Simulation summary

CdGa₂SiO₆ (space group P-3m1, trigonal), neutral gallium monovacancy, supercell size: 40 atoms / DFT (PBEsol) / computed largest energy gap near the Fermi level: 0.599 eV / computed electronic gap between occupied and empty levels: 0.000 eV
Ga₂SnI₆ (space group R3, rhombohedral), atomically thin sheet, 1L nanosheet / HSE06+D3 / ionisation energy: 6.47 eV
La₂Rh₃Zn (space group R-3m, rhombohedral), neutral hydrogen in an interstitial position, relative to the pure elements, supercell of 24 atoms / DFT (PBEsol) / defect formation enthalpy ΔHf: -0.25 eV
Sc₃CF₃ (space group R-3, rhombohedral), atomically thin sheet, 1L nanosheet / HSE06+D3(BJ) / electronic DOS in a window of about ±0.2 eV centered on the Fermi energy: 0.304 states/eV per atom
SnIrPtO₆ (space group Cm, monoclinic) / HSE06+D3(BJ) (remark: doubtful: a missing or small moment may come from starting with too little spin, or none) / highest spin moment of any atom: 0.000 Bohr magnetons
K₂CuVS₄ (space group Fddd, orthorhombic) / SevenNet-l3i5 (machine-learned potential) / mean atomic volume: 25.6 A^3/atom
VRuCoSi₃ (space group R3m, rhombohedral), neutral antisite ruthenium on the cobalt sublattice, supercell size: 24 atoms / MS1 / electronic DOS in a window of about ±0.4 eV centered on the Fermi energy: 0.566 states/eV per atom
PtPdSi (space group Pm), Co substituting for Pt (site 1 of 3), 1 in 12 / PET-OMat-S (machine-learned potential) / energy of substitution: 0.57 eV